Calculated properties

| Crystal | Case | Method | Electron affinity [eV] |
|---|---|---|---|
| MoWS₂Se₂ | 2D form, biaxially strained in plane by +1.6% | DFT (r2SCAN) | 4.0 |